Simulation summary

| formula | system | functional | remark | result |
|---|---|---|---|---|
| silicon-rich hydrogenated amorphous silicon nitride (SiN:H) with 13% H (modelled as Si52N56H16) | one He atom, at one cell's lowest site, centred 2.15 Å from the nearest atom of the undisturbed glass, closest contact He to H 2.19 Å, at rest | r2SCAN+rVV10 | the glass is a bond-switching model | highest harmonic eigenfrequency of the guest with the glass immobilised 200 cm⁻¹; 2nd highest guest harmonic frequency in the frozen-host approximation 150 cm⁻¹; 3rd highest harmonic vibrational wavenumber of the guest in the rigid glass 100 cm⁻¹ |
| SnO2 (amorphous) | one Kr atom, at one cell's bottleneck, in a ring of 5 Sn and 5 O atoms, centred 1.62 Å from the nearest atom of the undisturbed glass, closest contact Kr to O 2.47 Å, at the transition state | r2SCAN+rVV10 | a learned potential made the glass; bonds of the glass change | highest harmonic eigenfrequency of the guest with the glass immobilised 230 cm⁻¹; 2nd highest guest harmonic frequency in the frozen-host approximation 120 cm⁻¹ |